Calculations on Al2 Ga1 N4 Y1 in P3m1, trigonal (keeping the InGaAl₂N₄ lattice) with PET-MAD-S 1.6 (machine-learned potential) (remark: without LO-TO splitting) yield a top zone-centre optical mode of 854 1/cm. With r2SCAN meta-GGA, we obtain for Mo5 Nb2 Ti1 in Cm, monoclinic ((001)-plane biaxial strain: -2.4%) a largest Nb–ligand distance in the first coordination shell of 3.308 angstrom and a strain along the (001) plane normal of 2.577 %. Calculations on a nanosheet of ordered W₀.₅Mo₀.₅Te₂ (biaxial strain ε_∥ = +1.2%) with DFT (PBEsol) yield an E_vac − E_VBM of 4.9 eV. Calculations on HfW3Si3Ge in Pm with MACE-MPA-0 (machine-learned potential) yield an average volume per atom of 15 Å^3/atom. With GFN1-xTB (tight binding), we obtain for ordered InP₀.₅As₀.₂₅Sb₀.₂₅ in P4̄m2, tetragonal (ε_biax = +1.5% in the (001) plane, all other strains zero) a lowest Γ-point phonon frequency excluding acoustic modes (imaginary reported as negative) of 13.18 1/cm. With DFT-LDA, we obtain for Cr1 Na1 Se2 in R3̄m, rhombohedral (+4.5% [0001]/[11̄00] shear strain) a maximum spin magnetic moment on a single atom of 3.137 μB, a strain-induced change in total energy of 4.111 meV/atom and a σ_shear of 1.530 GPa. Experiment gives unstrained Cr1 Na1 Se2 (R-3m) an ordered moment of 2.36 μB (for Cr, powder neutron diffraction). With DFT (PBEsol), we obtain for Hf1 O8 Ru2 V1 in P4̄m2, tetragonal a ΔE_f of -1.9 eV atom⁻¹. Calculations on Cu2 In1 O4 Sc1 in P3̄m1, trigonal (keeping the Cu₂InAlO₄ lattice) with DFT (PBE) yield a calculated smallest valence-to-conduction band gap at the same k-point of 1.293 eV. Calculations on C3 Si5 in R3m, rhombohedral (external pressure of 2 GPa) with GFN1-xTB (tight binding) (remark: doubtful: it relaxed to a cell whose proportions differ from the given one's by over 8%) yield a density of states within about 0.2 eV of the Fermi energy of 0.308 states/eV per atom. Calculations on Ca2 Fe1 Nb1 O6 in Pmm2, orthorhombic with PET-OMat-S (machine-learned potential) yield a bulk modulus of 95 GPa. Calculations on PtSe in Fm-3m with DFT (PBEsol) yield a mass per unit volume of 12.87 g/cc, a ⟨d_NN⟩ of 2.605 angstrom, a lattice parameter a of 5.210 angstrom and an average nearest-neighbor distance at the 6-coordinate Pt site of 2.605 angstrom. Calculations on In1 Li2 Sb1 in P4/mmm, tetragonal ((001)-plane biaxial strain: +2.4%) with DFT (PBEsol) yield a lattice parameter a of 3.444 angstrom.